## a-Zr0.6Ti0.4O1.22N0.52/GaN heterojunction
r²SCAN results
remark: a learned potential made the glass
density of the insulating layer: 4.832 g/cc
optical permittivity of the dielectric: 5.868

## a-P0.6Si0.4O2.3/GaN heterojunction
r²SCAN results
remark: a learned potential made the glass
density of the insulating layer: 1.945 g/cc
optical permittivity of the dielectric: 1.968

## a-Ta0.9Sr0.1O1.71N0.43/InP heterojunction
r²SCAN results
remark: a learned potential made the glass; this method failed its lab check
density of the insulating layer: 7.334 g/cc
optical permittivity of the dielectric: 4.544

## amorphous Zn0.9Hf0.1O0.8N0.2 on Ge
r²SCAN results
remark: a learned potential made the glass; this method failed its lab check
density of the insulating layer: 5.757 g/cc
optical permittivity of the dielectric: 4.603